Q: What does GGA-PBEsol give for the (100) surface of InGa2PAs2 (space group Imm2) (8.1 Å film)?
A: The surface energy per unit area is 0.6 J/m^2.

Task: estimate the PET-OMat-S (machine-learned potential) result for a rhombohedral sodium ferrite(11-20) slab (space group R-3m, rhombohedral) (7.1-Å-thick slab).
Answer: surface energy per unit area 1.2 J/m^2

Task: estimate the GGA-PBE result for the (100) surface of Pt2CuAl6 (space group I4/mmm) (8.3 Å film).
Answer: surface energy per unit area 1.3 J/m^2

Q: What does PBE+D3(BJ) give for a rhombohedral bismuth monophosphide(11-20) slab (space group R3m, rhombohedral) (12.2-Å-thick slab) (remark: doubtful: it includes the strain energy of another functional's geometry)?
A: The surface energy per unit area is 0.8 J/m^2.